PBEsol ΔSCF on r2SCAN+rVV10 geometries gives a C atom (bonded to H and 2 C; one of 2 alike) of intact adsorbed thiophene on bare anatase TiO2(101) (coverage 0.86 per nm²) (remark: its lab check passed, but had no case like this) a C 1s BE (vs. E_vac of the adsorbate-free surface, one-point calibration to experiment) of 290.03 eV.